Computed values

crystal & case & theory & bond length F-Ti (to the surface) [Å] & height above the adsorbate-free surface's top heavy atom [Å] \\
\hline
pristine TiN(100) & F atom (bonded to Ti of the surface) of adsorbed atomic F, areal coverage of 0.86 per square nanometer & r²SCAN+rVV10 & 1.82 & 2.0 \\